Computed values

crystal, symmetry, method, remark, result
Al4PAs2Sb, I-4, PET-OMat-S (machine-learned potential), -, elastic constant C44 47.67 GPa; highest zone-centre vibration of the computed cell 378.7 cm⁻¹; Poisson's ratio (Hill average) 0.260; Vickers hardness (empirical estimate) 5.582 GPa; longitudinal speed of sound in a polycrystal 5.704 km/s; transverse speed of sound in a polycrystal 3.250 km/s
CoPtCu12, R-3, MACE-MPA-0 (machine-learned potential), not the ground state, elastic constant C44 44.08 GPa; highest zone-centre vibration of the computed cell 234.7 cm⁻¹; energy of mixing from PtCu6 and CoCu6 in the R-3 structure 3.242 meV/atom; Poisson's ratio (Hill average) 0.340; longitudinal speed of sound in a polycrystal 4.610 km/s; transverse speed of sound in a polycrystal 2.270 km/s